DFT results

## MoO2Cl2* + B* -> MoO2Cl* + BCl* on Mo (111)
harmonic transition-state theory on r²SCAN+rVV10//rev-vdW-DF2 results
remark: the same calculation in rev-vdW-DF2 missed its lab check on barriers; the barrier may be too low, as DFT didn't follow the whole path
log10 of the site-normalized forward rate constant in s⁻¹ at unit coverages, 200 °C: 3.0
log10 of the site-normalized forward rate constant in s⁻¹ at unit coverages, 300 °C: 4.7
log10 of the site-normalized forward rate constant in s⁻¹ at unit coverages, 400 °C: 5.9
log₁₀(k_−1/s⁻¹), reverse step, per site with θ = 1 for each reacting adsorbate, T = 300 °C: 6.9

## reaction RuO(PhEt)* → Ru(PhEt)* + O* on Ru(10-11), PhEt: ethylbenzene
harmonic transition-state theory on r²SCAN+rVV10//rev-vdW-DF2 results
remark: the same calculation in rev-vdW-DF2 missed its lab check on barriers
log10(k_f/s⁻¹) at 200 °C: 7.9
log10(k_f/s⁻¹) at 300 °C: 8.9
log10(k_f/s⁻¹) at 400 °C: 9.6
log₁₀(k_−1/s⁻¹), reverse step, per site with θ = 1 for each reacting adsorbate, T = 300 °C: 8.5

## reaction Ti(N(CH3)2)Cl* → TiCl* + N(CH3)2* on Si-terminated C49-TiSi2(021) (axes a < c < b)
harmonic transition-state theory on RPBE//rev-vdW-DF2 results
log10(k_f/s⁻¹) at 200 °C: 13.0
log10(k_f/s⁻¹) at 300 °C: 13.1
log10(k_f/s⁻¹) at 400 °C: 13.1
log₁₀(k_−1/s⁻¹), reverse step, per site with θ = 1 for each reacting adsorbate, T = 300 °C: 11.3

## reaction Rh(EtCp)(chd)* + O* → Rh(chd)* + cyclo[C(CH2CH3)(O)CHCHCHCH]* on Rh(111), chd: 1,3-cyclohexadiene
harmonic transition-state theory on optB88-vdW//rev-vdW-DF2 results
remark: the same calculation in rev-vdW-DF2 missed its lab check on barriers; the path may rise further; a lower path, on which other bonds change too, may exist; only an estimate, as no saddle converged
log10 of the site-normalized forward rate constant in s⁻¹ at unit coverages, 200 °C: 4.2
log10 of the site-normalized forward rate constant in s⁻¹ at unit coverages, 300 °C: 5.6
log10 of the site-normalized forward rate constant in s⁻¹ at unit coverages, 400 °C: 6.6
log₁₀(k_−1/s⁻¹), reverse step, per site with θ = 1 for each reacting adsorbate, T = 300 °C: -3.1

## loss of the CF3C(O)CC(CF3)O ligand from Ir(CF3C(O)CC(CF3)O)* to the Ir(111) surface, leaving Ir*
harmonic transition-state theory on optB88-vdW//rev-vdW-DF2 results
remark: the same calculation in rev-vdW-DF2 missed its lab check on barriers
log10(k_f/s⁻¹) at 200 °C: 3.2
log10(k_f/s⁻¹) at 300 °C: 5.0
log10(k_f/s⁻¹) at 400 °C: 6.3
log₁₀(k_−1/s⁻¹), reverse step, per site with θ = 1 for each reacting adsorbate, T = 300 °C: 7.5